Compound & Symmetry & Case & Theory & Remark & Result \\
\hline
zinc telluride (ZnTe) & P6422 & Co-on-Zn substitution, 1 in 12 & DFT (r2SCAN) & - & net spin magnetic moment per cell 3 Bohr magnetons; maximum local spin moment 2.384 Bohr magnetons \\
magnesium cadmium zinc oxide (MgCdZn2O4) & I-4 & Cu-on-Cd substitution, 1 in 5 & r2SCAN+D3(BJ) & - & net spin magnetic moment per cell 1 Bohr magnetons; maximum local spin moment 0.666 Bohr magnetons \\
Zn3HgS3Te & R3m & neutral vacancy on the S sublattice (site 3 of 3), 32-atom cell & OFR2 & - & net spin magnetic moment per cell 0.000 Bohr magnetons; maximum local spin moment 0.001 Bohr magnetons \\
Mg2VO4 & Fd-3m & Cd substituting for V, 1 in 4 & hybrid DFT (HSE06) & - & net spin magnetic moment per cell 1 Bohr magnetons; maximum local spin moment 0.920 Bohr magnetons \\
Li7TaO6 & R3 & Pt substituting for Li (site 1 of 3), 1 in 28 & r2SCAN+rVV10 & - & net spin magnetic moment per cell 1 Bohr magnetons; maximum local spin moment 0.560 Bohr magnetons \\
hafnium sulfide (HfS3) & P21/m & Au-on-S substitution (site 1 of 3), 1 in 24 & r2SCAN+rVV10 & doubtful & net spin magnetic moment per cell 0.333 Bohr magnetons; maximum local spin moment 0.132 Bohr magnetons \\
indium gallium aluminum nitride (InGa2Al4N7) & R3m & neutral vacancy on the N sublattice (site 4 of 7), 42-atom cell & mBEEF & - & net spin magnetic moment per cell 1 Bohr magnetons; maximum local spin moment 0.118 Bohr magnetons \\
Rb2GeAs2 & Ibam & neutral vacancy on the Rb sublattice, 30-atom cell & DFT-PBEsol & doubtful & net spin magnetic moment per cell 0.283 Bohr magnetons; maximum local spin moment 0.028 Bohr magnetons \\
MnPd12Au3 intermetallic & P4/mmm & Zn-on-Pd substitution (site 5 of 5), 1 in 24 & DFT-PBEsol & doubtful & net spin magnetic moment per cell 9.498 Bohr magnetons \\
Al3Ga3P4As2 & Pm & neutral vacancy on the Al sublattice (site 3 of 3), 24-atom cell & DFT (r2SCAN) & doubtful: the moment doesn't fit the electron count, so bands are partly filled on this k-mesh & net spin magnetic moment per cell 0.778 Bohr magnetons; maximum local spin moment 0.387 Bohr magnetons \\
iron gallium germanide (Fe3GaGe2) & P6/mmm & neutral B interstitial, 36-atom cell & DFT-PBEsol & doubtful & net spin magnetic moment per cell 25.81 Bohr magnetons \\
PbBAsO5 & P31 & neutral B self-interstitial, 24-atom cell & LAK & - & net spin magnetic moment per cell 1 Bohr magnetons; maximum local spin moment 0.292 Bohr magnetons \\
Ti8Co3Ag intermetallic & P4/mmm & Cd-on-Ag substitution, 1 in 4 & DFT-PBEsol & doubtful & net spin magnetic moment per cell 2.913 Bohr magnetons \\
cadmium mercury zinc sulfide (CdHg2ZnS4) & I-42m & Sb-on-S substitution, 1 in 16 & AM05 & doubtful & net spin magnetic moment per cell 0.120 Bohr magnetons; maximum local spin moment 0.026 Bohr magnetons \\
beta-InSe & P63/mmc & Zr-on-In substitution, 1 in 16 & rVV10 & doubtful & net spin magnetic moment per cell 0.333 Bohr magnetons; maximum local spin moment 0.126 Bohr magnetons \\
α-quartz GeO2 & P3121 & Mo-on-Ge substitution, 1 in 9 & mBEEF & - & net spin magnetic moment per cell 2 Bohr magnetons; maximum local spin moment 1.634 Bohr magnetons \\
La2SrS2F4 & I4/mmm & Bi-on-S substitution, 1 in 8 & DFT-PBEsol & - & net spin magnetic moment per cell 1 Bohr magnetons; maximum local spin moment 0.365 Bohr magnetons \\
Al7P6As & R3m & neutral As antisite on the Al site (site 4 of 7), 56-atom cell & DFT (r2SCAN) & - & net spin magnetic moment per cell 0.000 Bohr magnetons; maximum local spin moment 0.000 Bohr magnetons \\
silver copper fluoride (AgCuF6) & R-3 & Au-on-Cu substitution, 1 in 4 & r2SCAN+rVV10 & - & net spin magnetic moment per cell 2 Bohr magnetons; maximum local spin moment 1.048 Bohr magnetons \\
SO3 & P21/c & Sb-on-S substitution, 1 in 8 & DFT (LDA) & - & net spin magnetic moment per cell 0.999 Bohr magnetons; maximum local spin moment 0.374 Bohr magnetons \\
cubic SrTiO3 & Pm-3m & Ir substituting for Ti, 1 in 8 & PBEsol+SOC & doubtful & net spin magnetic moment per cell 0.227 Bohr magnetons; maximum local spin moment 0.132 Bohr magnetons; maximum magnitude of the site-projected orbital moment 0.215 Bohr magnetons \\
RaMoF6 & R-3m & Cl substituting for F, 1 in 18 & DFT-PBEsol & - & net spin magnetic moment per cell 6 Bohr magnetons; maximum local spin moment 1.240 Bohr magnetons \\
thallium chromium lead oxide (Tl2Cr2PbO8) & R-3m & Co-on-Cr substitution, 1 in 4 & MS-B86bl & - & net spin magnetic moment per cell 1 Bohr magnetons; maximum local spin moment 0.366 Bohr magnetons \\
strontium gadolinium oxide (SrGd2O4) & Fd-3m & neutral Gd antisite on the Sr site, 28-atom cell & hybrid DFT (HSE06) & doubtful & net spin magnetic moment per cell 63.5 Bohr magnetons; maximum local spin moment 6.869 Bohr magnetons \\